HfSSe (space group No. 156), 2D slab, N = 2 layers by HSE06@PBE (remark: doubtful: the k-mesh, or the interpolation on it, may be too coarse) -> electron affinity 4.7 eV